Si$_3$CGe$_2$ (#156), neutral carbon-on-germanium antisite (site 2 of 2), 24-atom cell by PBEsol => mean outward displacement of first-shell atoms from the defect site -0.324 Å, maximum displacement of a host atom from its unrelaxed position 0.329 Å
ordered Hf$_{0.5}$Ti$_{0.5}$Se$_2$ (#164), neutral interstitial hydrogen, 24-atom cell by PBE+D3(BJ) (remark: doubtful) => near-Fermi-level density of states (DOS, window half-width ≈ 0.4 eV) 0.281 states/eV per atom
NbP (I41md), Hf substituting for Nb, 1 in 18 by PBE => calculated energy gap between occupied and unoccupied states 0.000 eV
Sc$_2$GaAl$_3$N$_6$ (#12) by PBE => formation energy per atom -1.10 eV per atom
HfSnS$_4$ (#12), sheet, 1 layer by rev-vdW-DF2 => mean NN distance 2.555 Å, thickness excluding van der Waals radii 2.943 Å, a 3.638 Å, b 6.381 Å
Zr$_2$As$_3$Se (#99) by r2SCAN => a 3.810 Å, lattice parameter c 8.078 Å
In3Ga3Se2STe3, sheet by PBEsol (remark: doubtful) => E$_{vac}$ − E$_{VBM}$ 4.79 eV
CaBe2CS (P3m1) by PBE => static relative permittivity 14.6
HfSe (11$\bar{2}$0) surface (#187), 5.2 Å film by SevenNet-l3i5 (machine-learned potential) => surface energy 0.96 J m⁻²
PbSiGe$_2$ (#160), neutral lead-on-silicon antisite, 28-atom cell by PBEsol => mean outward displacement of first-shell atoms from the defect site 0.237 Å, maximum displacement of a host atom from its unrelaxed position 0.263 Å
Ga$_2$NP (#156) by PBE => near-Fermi-level density of states (DOS, window half-width ≈ 0.4 eV) 0.075 states/eV per atom
TiPtSi2, (010) film, about 13 Å thick (on the ordered crystal's own axes), with Ni for the outermost Pt by PBE => mean NN distance 2.457 Å, thickness excluding van der Waals radii 11.46 Å, shortest interatomic distance between a substituted site and the remainder of the film 2.326 Å
NiAs-type CrTe (P63/mmc) by r2SCAN => net magnetization 1.97 μ_B/atom; vs measured: saturation moment per atom = 1.2 μB (extrapolated to 0 K)
ordered Mg$_{0.5}$Zn$_{0.5}$Al$_2$Se$_4$ (#216) by PBEsol => ⟨ε$_∞$⟩ 7.660, directionally averaged long-wavelength refractive index 2.768, optical birefringence (extraordinary minus ordinary) 0.000
Fe$_4$Cu$_2$PtNi (#38) by PET-OMat-S (machine-learned potential) => transverse sound velocity v$_t$ of the polycrystalline aggregate 2.540 km/s, Debye temperature from elastic wave velocities 367.3 K
La$_5$Sn$_3$ (#193), neutral tin monovacancy, 32-atom cell by r2SCAN => mean outward displacement of first-shell atoms from the defect site 0.028 Å, maximum displacement of a host atom from its unrelaxed position 0.137 Å